DFT results

At the MACE-MPA-0 (machine-learned potential) level, ordered Na0.5K0.5NbO3 [No. 146] shows a formation energy of -2.58 eV per atom.
At the DFT-LDA level, S2SeZn3 [No. 9] shows a formation energy of -0.81 eV per atom.
At the GGA-PBEsol level, HfTaC2 [P4/mmm] shows a formation energy of -0.87 eV per atom.
At the SevenNet-l3i5 (machine-learned potential) level, GeO8Zr3 [No. 47] shows a formation energy of -2.69 eV per atom.
According to MS2, bismuth antimonide [No. 10] has a formation energy of 0.01 eV per atom.
At the PBE+D3(BJ) level, ordered In0.4Ga0.2Al0.4Sb [No. 8] (remark: doubtful: it includes the strain energy of another functional's geometry) shows a formation energy of -0.05 eV per atom.
At the GGA-PBE level, the lithium silicide LiSi2 [No. 164] shows a formation energy of 0.05 eV per atom.
According to rev-vdW-DF2, the cadmium tin oxide CdSnO2 [No. 99] has a formation energy of -1.12 eV per atom.
At the SevenNet-l3i5 (machine-learned potential) level, bismuth metasilicate [No. 36] shows a formation energy of -1.84 eV per atom.
At the GGA-PBEsol level, the titanium vanadium niobium silicide TiV2NbSi4 [No. 25] shows a formation energy of -0.44 eV per atom.
At the rSCAN level, rutile titanium dioxide [No. 136] shows a formation energy of -3.31 eV per atom. Measurements on it find a formation enthalpy of -218 kcal/mol (rutile, 298 K).
At the GGA-PBE level, AlCu [P4/mmm] shows a formation energy of -0.15 eV per atom. In the lab, AlCu (η2, C2/m) shows a formation enthalpy of -39.9 kJ/mol.